DFT results

DFT-PBEsol gives SnPb3S8 (R-3) an E_f of -0.3 eV/atom.

r2SCAN+D3(BJ) gives Y2WN4 (Fddd, no. 70) an E_f of -1.5 eV/atom.

DFT-PBEsol gives SnSi4Ge2C (Pm, no. 6) an E_f of 0.3 eV/atom.

DFT-r2SCAN predicts that BeSiSb2 (I-42d) has an E_f of 0.0 eV/atom.

DFT (LDA) predicts that LuInN2 (I4_1/amd, no. 141) has an E_f of -1.0 eV/atom.

DFT-PBEsol predicts that Pb2Sn2SeTe3 (R3m) has an E_f of -0.4 eV/atom.

TPSS predicts that Pb2ZnSnTe4 (P4mm, no. 99) (remark: doubtful: it includes the strain energy of another functional's geometry) has an E_f of -0.3 eV/atom.

DFT-r2SCAN predicts that ZrTa3Cr8 (P-4m2) has an E_f of 0.1 eV/atom.

DFT-HSE06 predicts that LiCuAl2Se4 (I-42m, no. 121) has an E_f of -1.0 eV/atom.

DFT-HSE06 gives InGa5AlP7 (R3m, no. 160) an E_f of -0.5 eV/atom.

DFT-r2SCAN gives BeHg2TeSe2 (Cmc2_1, no. 36) an E_f of -0.4 eV/atom.

DFT-r2SCAN predicts that LiMgInO3 (Imm2, no. 44) has an E_f of -2.3 eV/atom.

DFT-r2SCAN gives Mg2Ni4As3P (Amm2, no. 38) an E_f of -0.4 eV/atom.

DFT-HSE06 predicts that Au2PdCuIn2 (P-4m2) has an E_f of -0.2 eV/atom.

rVV10 predicts that Sb4Se4Br3Cl (P3m1, no. 156) has an E_f of -0.6 eV/atom.

DFT-PBEsol gives Ga4SnSb2S (I-42m) an E_f of -0.2 eV/atom.